DFT results

- monoclinic ZrO2 (P21/c), Ga on Zr's site, charge +2, spin 3/2, about C1 symmetry, nucleus: O with 3 Zr at 2.18 to 2.24 Å, 2.62 Å from the atom with the most spin: r2SCAN on HSE06 geometries (remark: a lower, rearranged state exists) nuclear quadrupole coupling constant of ¹⁷O -11.6 MHz, integrated spin magnetization in the atom's Voronoi volume 0.708 electrons
- MgO (Fm-3m), Na on Mg's site, charge 0, spin 1/2, about Cs symmetry, nucleus: O with 6 Mg at 2.08 to 2.12 Å, 2.92 Å from the atom with the most spin: r2SCAN on HSE06 geometries (remark: HSE06, which gave the structure, may spread the hole too far; its structure isn't quite that of the measured centre) nuclear quadrupole coupling constant of ¹⁷O -0.48 MHz, integrated spin magnetization in the atom's Voronoi volume 0.025 electrons
- cubic Y2O3 (Ia-3), Mn on Y's site, charge +1, spin 3/2, on the Y site with 6 O at a mean 2.28 Å, about S6 symmetry, nucleus: O with 1 Mn at 2.00 Å and 3 Y at 2.34 to 2.36 Å, 2.0 Å from the atom with the most spin, mean of 6 alike: r2SCAN on HSE06 geometries nuclear quadrupole coupling constant of ¹⁷O -4.69 MHz, integrated spin magnetization in the atom's Voronoi volume -0.006 electrons
- baddeleyite-type HfO$_2$, titanium–aluminum complex (Ti$_{\mathrm{Hf}}$–Al$_{\mathrm{Hf}}$), charge 0, spin 1/2, about C1 symmetry, nucleus: O with 1 Ti at 1.89 Å and 2 Hf at 2.12 to 2.21 Å, 2.65 Å from the atom with the most spin: PBEsol on HSE06 geometries (remark: a lower, rearranged state exists; the sign means little, as η is near 1) nuclear quadrupole coupling constant of ¹⁷O 1.78 MHz
- zircon-type HfSiO$_4$, vanadium at the hafnium position, charge 0, spin 1/2, about D2d symmetry, nucleus: O with 1 Si at 1.63 Å, 1 V at 2.05 Å and 1 Hf at 2.27 Å, 2.05 Å from the atom with the most spin, mean of 4 alike: r2SCAN on HSE06 geometries (remark: the sign means little, as η is near 1) nuclear quadrupole coupling constant of ¹⁷O -4.04 MHz
- α-Al$_2$O$_3$ (R$\bar{3}$c), magnesium–carbon complex (Mg$_{\mathrm{Al}}$–C$_{\mathrm{Al}}$), charge -1, spin 1/2, about C1 symmetry, nucleus: O with 1 C at 1.37 Å, 1 Mg at 2.01 Å and 2 Al at 2.08 to 2.12 Å, 1.37 Å from the atom with the most spin: r2SCAN on HSE06 geometries nuclear quadrupole coupling constant of ¹⁷O -9.48 MHz, integrated spin magnetization in the atom's Voronoi volume 0.059 electrons
- HfZrO4 (Pc), N on O's site next to Sr on Hf's site, polar orthorhombic phase, Hf and Zr in alternate (001) planes, charge 0, spin 1/2, on the O site with 2 Hf and 1 Zr at a mean 2.11 Å, about C1 symmetry, nucleus: O with 1 N at 1.38 Å, 2 Zr at 2.26 to 2.35 Å and 2 Hf at 2.37 to 2.64 Å, 1.38 Å from the atom with the most spin: r2SCAN on HSE06 geometries nuclear quadrupole coupling constant of ¹⁷O -11.5 MHz, integrated spin magnetization in the atom's Voronoi volume 0.150 electrons
- β-Ga2O3 (C2/m), Pd on Ga's site, charge -1, spin 1, on the Ga site with 6 O at a mean 2.00 Å, about Cs symmetry, nucleus: O with 2 Ga at 1.80 to 1.89 Å and 1 Pd at 2.16 Å, 2.16 Å from the atom with the most spin, mean of 2 alike: r2SCAN on HSE06 geometries nuclear quadrupole coupling constant of ¹⁷O 4.34 MHz, integrated spin magnetization in the atom's Voronoi volume 0.108 electrons
- rutile (TiO$_2$), ruthenium at the titanium position, charge 0, spin 1, about D2h symmetry, nucleus: O with 3 Ti at 1.91 to 1.99 Å, 5.39 Å from the atom with the most spin, mean of 4 alike: DD-PBE0 on HSE06 geometries (remark: the sign means little, as η is near 1) nuclear quadrupole coupling constant of ¹⁷O 1.47 MHz
- bixbyite In$_2$O$_3$ (Ia$\bar{3}$), oxygen–zirconium complex (O$_{\mathrm{i}}$–Zr$_{\mathrm{In}}$), charge 0, spin 1/2, on the In site with 6 O at a mean 2.19 Å, about C1 symmetry, nucleus: O with 3 In at 2.11 to 2.23 Å and 1 Zr at 2.18 Å, 2.49 Å from the atom with the most spin: r2SCAN on HSE06 geometries (remark: this charge is never the stable one; the sign means little, as η is near 1) nuclear quadrupole coupling constant of ¹⁷O -0.89 MHz
- tetragonal GeO$_2$, mercury at the germanium position, charge +1, spin 1/2, about D2h symmetry, nucleus: O with 2 Ge at 1.87 to 1.94 Å and 1 Hg at 2.00 Å, 2.0 Å from the atom with the most spin, mean of 4 alike: r2SCAN on HSE06 geometries nuclear quadrupole coupling constant of ¹⁷O 11.0 MHz, integrated spin magnetization in the atom's Voronoi volume 0.047 electrons
- ZnO, rhenium at the zinc position, charge +2, spin 3/2, about Cs symmetry, nucleus: O with 1 Re at 1.98 Å and 3 Zn at 1.99 to 2.09 Å, 1.98 Å from the atom with the most spin, mean of 2 alike: r2SCAN on HSE06 geometries nuclear quadrupole coupling constant of ¹⁷O -3.17 MHz, integrated spin magnetization in the atom's Voronoi volume 0.147 electrons
- α-quartz SiO2 (P3221), Ge on Si's site next to interstitial Na, charge 0, spin 1/2, about C1 symmetry, nucleus: O with 1 Si at 1.60 Å, 1 Ge at 1.84 Å and 1 Na at 2.34 Å, 1.84 Å from the atom with the most spin: r2SCAN on HSE06 geometries (remark: this charge is never the stable one) nuclear quadrupole coupling constant of ¹⁷O -5.39 MHz, integrated spin magnetization in the atom's Voronoi volume 0.025 electrons
- tetragonal TiSrO$_3$, zinc at the titanium position, charge -1, spin 1/2, about C1 symmetry, nucleus: O with 1 Ti at 1.82 Å, 1 Zn at 2.05 Å and 4 Sr at 2.68 to 2.84 Å, 2.93 Å from the atom with the most spin, mean of 2 alike: r2SCAN on HSE06 geometries (remark: this charge is never the stable one; some of the distortion may be the host's own) nuclear quadrupole coupling constant of ¹⁷O -1.17 MHz, integrated spin magnetization in the atom's Voronoi volume 0.014 electrons
- rutile SnO$_2$, nitrogen–fluorine complex (N$_{\mathrm{O}}$–F$_{\mathrm{O}}$), charge +1, spin 1/2, about C2v symmetry, nucleus: O with 3 Sn at 2.05 to 2.07 Å, 3.43 Å from the atom with the most spin, mean of 2 alike: r2SCAN on HSE06 geometries nuclear quadrupole coupling constant of ¹⁷O 6.24 MHz, integrated spin magnetization in the atom's Voronoi volume 0.004 electrons
- diamond (C), oxygen–germanium complex (O$_{\mathrm{C}}$–Ge$_{\mathrm{C}}$), charge -1, spin 1/2, about C1 symmetry, nucleus: O with 1 C at 1.31 Å and 1 Ge at 1.71 Å, part of the defect, 1.88 Å from the atom with the most spin: DD-PBE0 on HSE06 geometries (remark: the sign means little, as η is near 1) nuclear quadrupole coupling constant of ¹⁷O -9.03 MHz